When rhombohedral Pu2PCl2 in R-3m, No. 166 is calculated with r2SCAN+rVV10, the ΔEf is -1.98 eV per atom.
When PrCo2B2C in I4/mmm is calculated with r²SCAN, the ΔEf is -0.30 eV per atom.
We ran r²SCAN on RbScCr2O8 in P-3m1 and found that its ΔEf is -2.37 eV per atom.
When tetragonal Y2MgCu3Ge4 in P-4m2, No. 115 is calculated with r²SCAN, the ΔEf is -0.51 eV per atom.
When rhombohedral Tl6CoCl8 in R-3m, No. 166 is calculated with r2SCAN+U+rVV10, the ΔEf is -1.08 eV per atom.
We ran r²SCAN on cubic VCrRuSi in F-43m, No. 216 and found that its ΔEf is -0.47 eV per atom.
When triclinic Fe(N2H5)2(SO4)2 in P-1, No. 2 is calculated with r2SCAN+U+rVV10, the ΔEf is -0.92 eV per atom.
We ran r²SCAN on orthorhombic Sc5ZrCo6 in Cmmm, No. 65 and found that its ΔEf is -0.32 eV per atom.
We ran r²SCAN on hexagonal La2In in P-6m2, No. 187 and found that its ΔEf is -0.49 eV per atom.
We ran r²SCAN on monoclinic La3Co2Ga3 in C2/m, No. 12 and found that its ΔEf is -0.46 eV per atom.
When tetragonal Cs5Se2I in I4/mcm, No. 140 is calculated with r2SCAN+rVV10, the ΔEf is -1.41 eV per atom.
When KTeOF3 in P42/n is calculated with r²SCAN, the ΔEf is -2.30 eV per atom.